DFT results

| compound | case | theory | remark | result |
|---|---|---|---|---|
| thermal ALD process for WSi2 with W(CO)6 as the first precursor and SiH4 as the second reactant on Si-terminated tetragonal WSi2(112) | doses: 10 Pa for 2 s then 100 Pa for 10 s, with 5 s purges | a mean-field microkinetic model on r2SCAN+rVV10//rev-vdW-DF2 (worse than guessing on published processes) | this model missed its lab check; growth from the precursor alone may be false; the model has no sink for the precursor's carbon, so any that stays limits growth; saturation is unsure, as dense layers rebuild the surface; no growth of WSi2, with solid SiC favoured; that may be false, as this functional puts deposition too far uphill; not yet steady | net Si loading per cycle at T = 200 °C 0.00 atoms/nm²; net W loading per cycle at T = 200 °C 0.00 atoms/nm² |
| thermal ALD of TiSi2 on Si-terminated C54-TiSi2(111) using a Ti(C6H6)2/SiCl4/H2 pulse sequence | doses: 10 Pa for 2 s then 100 Pa for 10 s then 100 Pa for 10 s, with 5 s purges | a mean-field microkinetic model on rev-vdW-DF2 (worse than guessing on published processes) | this model missed its lab check; the model has no sink for the precursor's carbon, so any that stays limits growth; saturation is unsure, as dense layers rebuild the surface; no growth of TiSi2, with solid TiC favoured; that may be false, as this functional puts deposition too far uphill; not yet steady | net Si loading per cycle at T = 200 °C 0.013 atoms/nm²; net Ti loading per cycle at T = 200 °C 0.00 atoms/nm²; net Si loading per cycle at T = 300 °C 0.024 atoms/nm²; net Ti loading per cycle at T = 300 °C 0.012 atoms/nm² |